DFT results

At the GGA-PBEsol level, the (110) surface of MnCoCuAl (space group P4mm) (8.3 Å film) (remark: not the ground state; doubtful: it includes the strain energy of another functional's geometry) shows a surface energy of 1.88 J/m^2. According to optB88-vdW, a 2D sheet of tetragonal CdTeMoO6 (space group P-42_1m) (2 layers) has an electron affinity (EA) of 5.18 eV. At the GGA-PBEsol level, the (001) facet of cubic Mn (space group Fm-3m) (13.8 Å film) (remark: doubtful) shows a surface energy of 3.84 J/m^2. At the GGA-PBEsol level, a Nb dopant on a Hf site (Nb_Hf) in rhombohedral HfTa4C5 (space group R-3m) (1 in 4) shows a substitutional energy of 0.89 eV. At the r²SCAN level, monoclinic ZrTiWSi6 (space group P2) shows a lattice parameter a of 4.777 Å, a b of 6.586 Å and a c lattice constant of 4.779 Å. At the PBE+D3(BJ) level, a neutral Ge antisite on the S site (Ge_S) in a sheet of GeS2 (36-atom cell, S-rich) (remark: doubtful: it includes the strain energy of another functional's geometry) shows a ΔE_f of 1.75 eV. At the HSEsol level, a 2D sheet of rhombohedral Sb2Se2Te (space group R-3m) (3 layers) shows an electron affinity (EA) of 4.77 eV. At the GGA-PBEsol level, MnFeNi (space group P3m1) shows a lattice parameter a of 2.428 Å, a c lattice constant of 5.979 Å, a volumetric mass density of 9.216 g/cm³, a mean nearest-neighbor separation of 2.368 Å and a minimum nearest-neighbour distance of 2.338 Å. At the r²SCAN level, WV3O8 (space group Pmm2) shows a lattice parameter a of 3.893 Å, a b of 6.049 Å and a c lattice constant of 8.530 Å. At the r2SCAN+rVV10 level, a neutral H interstitial in TiMoCo6 (space group P-6m2) (24-atom cell) shows a near-Fermi-level density of states (DOS, window half-width ≈ 0.4 eV) of 0.830 states/eV per atom. According to SevenNet-0 (machine-learned potential), hexagonal TiNbN2 (space group P-6m2) has an isotropic shear modulus μ (Hill approximation) of 141.7 GPa, a Young's modulus (Voigt–Reuss–Hill average) of 370.3 GPa, a C11 of 520.5 GPa, a C12 of 258.6 GPa, a C13 of 157.7 GPa and a C33 of 693.5 GPa. According to PBE+D3(BJ), the (010) surface of Si5C3 (space group Cm) (8.0 Å film) (remark: doubtful: the cells may differ in a second way, such as a distortion that only some of them made, so their differences needn't come from the stated change) has a near-Fermi-level density of states (DOS, window half-width ≈ 0.2 eV) of 0.086 states/eV per atom. According to LDA, a 2D sheet of monoclinic Mg2ZnCl6 (space group C2/m) (1 layer) has a heat of formation of -1.75 eV per atom. At the r²SCAN level, Pb substituting for Bi (site 3 of 4) in a sheet of SnGeBi4Se8 (12.5% Pb) shows a total spin moment m_s of the cell of 0.998 μ_B and a max. atomic spin moment m_s of 0.113 μ_B. At the PET-OMat-S+D3(BJ) (machine-learned potential) level, monoclinic Cd2AlGa3Se8 (space group C2) shows an isotropic shear modulus μ (Hill approximation) of 20.39 GPa, a Young's modulus (Voigt–Reuss–Hill average) of 51.87 GPa, a highest Γ-point phonon frequency of the simulation cell of 368.6 1/cm, a formation energy referenced to the I-4 phases of CdGa2Se4 and CdAl2Se4 of 0.026 meV/atom, a Poisson's ratio (Hill) of 0.272 and an isotropic aggregate V_P of 3.579 km/s. According to PET-OMat-S (machine-learned potential), tetragonal Nb5CrGa2 (space group P-4m2) has an isotropic shear modulus μ (Hill approximation) of 46.72 GPa, a Young's modulus (Voigt–Reuss–Hill average) of 126.4 GPa, a highest Γ-point phonon frequency of the simulation cell of 230.7 1/cm and a formation energy referenced to the Pm-3n phases of Cr3Ga and Nb3Ga of 37.05 meV/atom.